HSE06+D3(BJ) gives monoclinic ordered Zr0.5Ti0.5Te3 (Pm) a volume of 25.8 Å³/atom.
r²SCAN predicts that monoclinic LuInF4 (C2/c) has a static dielectric constant of 17.5.
PBEsol gives monoclinic Fe2As2O7 (C2/m) a density of states within about 0.4 eV of the Fermi level of 0.489 states/eV per atom, a spin polarisation near the Fermi level of -96.53 %, a shear modulus (Hill average) of 34.72 GPa, a Young's modulus (Hill average) of 95.86 GPa, a largest spin moment on one atom of 3.529 μB and a Poisson's ratio (Hill average) of 0.380.
r2SCAN+D3(BJ) predicts that monoclinic Bi3SbSe2Te4 (Pm) has a density of 7.241 g/cm³, a mean distance to the nearest neighbour of 3.007 Å, a lattice constant a of 7.413 Å, a lattice constant b of 4.274 Å, a lattice constant c of 10.55 Å and a β of the conventional cell of 103.5 °.
PBEsol gives rhombohedral Ba2SrMn2O8 (R-3m) (under biaxial strain of -0.75% in the (0001) plane) a lowest optical phonon at the zone centre (negative if imaginary) of -61.15 cm⁻¹.
PBEsol predicts that AgTaWMo (Pmmm) has a formation energy of 0.34 eV/atom.
r²SCAN predicts that tetragonal Ti2NbMg (P4/mmm) has a density of 4.747 g/cm³, a mean distance to the nearest neighbour of 2.833 Å, a lattice constant a of 3.317 Å, a lattice constant c of 6.770 Å and a mean distance from the Mg site to its 14 nearest neighbours of 3.161 Å.
HSE06+D3 gives triclinic HfS2Cl2 (P-1) a density of 4.361 g/cm³, a mean distance to the nearest neighbour of 2.336 Å, a lattice constant a of 6.355 Å, a lattice constant b of 6.666 Å, a lattice constant c of 7.087 Å and a mean distance from Cl to its 2 nearest neighbours of 2.570 Å.
r²SCAN gives NiAs-type scandium monotelluride (P63/mmc) (under biaxial strain of +1% in the (11-20) plane) a density of states within about 0.2 eV of the Fermi level of 0.786 states/eV per atom, a mean Fermi velocity of 2.993 10⁵ m/s, an energy relative to the unstrained cell of 1.873 meV/atom and a mean in-plane stress, positive in tension of 1.194 GPa.
rSCAN predicts that Ga5Al3P5As3 (P3m1) (on the lattice of In5Al3P5As3) has a calculated smallest direct gap of 0.789 eV.
r²SCAN gives In3GaAs4 (P-4m2) (+1.5% biaxial strain in the (110) plane) a volume of 27.4 Å³/atom.
r²SCAN predicts that wurtzite-kesterite Ag2ZnSiS4 (under biaxial strain of +3% in the (010) plane) (remark: without LO-TO splitting) has a highest zone-center phonon of 508 cm-1.
optPBE-vdW gives Y2GaSb4 (P-4m2) a formation energy of -0.62 eV/atom.
PBEsol gives tetragonal RbCdP (P4/nmm) a hole mass (harmonic mean over directions) of 0.464 m_e, a shear modulus (Hill average) of 17.51 GPa, a Young's modulus (Hill average) of 43.61 GPa, an elastic constant C11 of 69.55 GPa and an elastic constant C12 of 14.07 GPa.
WC gives tetragonal Mo4CoSi (I422) (remark: doubtful: it includes the strain energy of another functional's geometry) a formation energy of -0.20 eV/atom.
r²SCAN predicts that CuAlTe2 (R3m) (+3% uniaxial strain along [1-100]) (remark: without LO-TO splitting) has a highest zone-center phonon of 367 cm-1.